Calculated properties

tetragonal ordered ZrGe0.5Si0.5O4 (I-4), neutral O monovacancy (VO) (next to 1 Si), 24-atom supercell, referenced to the pure elements | PBE | defect formation energy 5.52 eV
trigonal ordered In0.5Ga0.5N (P3m1), neutral N monovacancy (VN) (next to 3 Ga and 1 In), 36-atom supercell, referenced to the pure elements | PET-OMat-S (machine-learned potential) | defect formation energy 1.97 eV